DFT results

Ba4SeTe3 (Pmmm), substitutional P impurity at the Te site (site 2 of 2), site fraction 1/12 by DFT (r2SCAN) => net spin moment of the cell 1 μB
MnGaGe (P4/nmm), substitutional Cu impurity at the Ge site, site fraction 1/8 by TASK (remark: doubtful) => net spin moment of the cell 25.11 μB
beta-gallium selenide (P6_3/mmc), substitutional Nb impurity at the Se site, site fraction 1/16 by vdW-DF => net spin moment of the cell 1 μB, largest spin moment on one atom 0.904 μB
strontium hafnate (SrHfO3) (R-3c), substitutional vanadium impurity at the Hf site, site fraction 1/6 by r2SCAN+D3(BJ) => net spin moment of the cell 1 μB, largest spin moment on one atom 0.855 μB
Ba4Au2AsP (P2/m), neutral Cu at an interstitial site, simulation box of 32 atoms by AM05 (remark: doubtful) => net spin moment of the cell 0.217 μB, largest spin moment on one atom 0.029 μB
In3Ga3AlP7 (R3m), substitutional Cd impurity at the In site (site 3 of 3), site fraction 1/9 by r2SCAN+D4 (remark: doubtful) => net spin moment of the cell 0.001 μB, largest spin moment on one atom 0.000 μB
potassium dimolybdate (K2Mo2O7) (P-1), substitutional N impurity at the O site (site 3 of 7), site fraction 1/28 by DFT (r2SCAN) => net spin moment of the cell 1 μB, largest spin moment on one atom 0.637 μB
Hf3TiS8 (R-3m), Nb substituting for Hf, 1 in 12 by vdW-DF-C09 (remark: doubtful) => net spin moment of the cell 0.082 μB, largest spin moment on one atom 0.019 μB
UPb2TeO8 (P21/c), neutral O vacancy (site 3 of 4), 24-atom cell by DFT-PBEsol => net spin moment of the cell 2 μB
In5GaP5As (Pmm2), neutral vacancy on the In sublattice (site 3 of 5), simulation box of 24 atoms by hybrid DFT (HSE06) (remark: doubtful) => net spin moment of the cell 0.250 μB, largest spin moment on one atom 0.032 μB
manganese disulfide (MnS2), substitutional As impurity at the S site in a sheet, site fraction 1/24 by TM (remark: doubtful: the moment doesn't fit the electron count, so bands are partly filled on this k-mesh) => net spin moment of the cell 35.25 μB, largest spin moment on one atom 2.975 μB
Ga4Al4N7P (Cm), neutral P interstitial, 32-atom cell by r2SCAN+D3(BJ)-ATM (remark: doubtful) => net spin moment of the cell 0.500 μB, largest spin moment on one atom 0.092 μB